Task: estimate the r²SCAN+rVV10 result for ZnGaSbTe in #31.
Answer: net spin moment 0.00 μB/atom

Q: What does r²SCAN+U ΔSCF give for Li4Ca3Si2N6 in P-1?
A: The Eu(II) luminescence Stokes shift is 0.28 eV and the depth of the Eu²⁺ 5d level below the conduction band minimum is 1.02 eV.

Q: What does DFT-r2SCAN give for NaBiMn₂O₆ in #148?
A: The net spin moment is 0.00 μB/atom.

Q: What does DFT-HSE06 give for Tl3TaO4 in Pmn21?
A: The theoretical smallest valence-to-conduction band separation at the same k-point is 3.63 eV, the D_calc is 7.14 g cm⁻³ and the decomposition energy (negative if stable) is 33 meV atom⁻¹.

Task: estimate the DFT-r2SCAN result for EuIrSi in #62.
Answer: average volume per atom 18.6 A^3/atom

Q: What does DFT-r2SCAN give for InGePN₄ in #82?
A: The heat of formation is -0.24 eV per atom.

Task: estimate the r²SCAN+U result for LiMn2Cr3O8 in R3m.
Answer: heat of formation -2.28 eV per atom

Q: What does r²SCAN+rVV10 give for Tl₂TeBr₆ in #225?
A: The heat of formation is -0.67 eV per atom.